Computed values

According to LAK on r²SCAN geometries, a Ga atom (bonded to 5 O; 2.45 Å from the defect) at interstitial H (charge -1; as a hydroxyl; nearest metals Zn at 2.4 Å, Ga at 2.4 Å, Ga at 2.5 Å, In at 2.7 Å and Zn at 2.7 Å) in non-crystalline InGaZnO4 formed by cooling at 270 kelvin per picosecond (remark: such values missed their lab check; a learned potential made the glass; the structure isn't a minimum in HSE06; it may ionize in a larger cell; metals trap two of the electrons, and in HSE06 such forms are almost never as stable as charge +1) has a gallium-71 quadrupolar coupling C_Q of 2.9 MHz.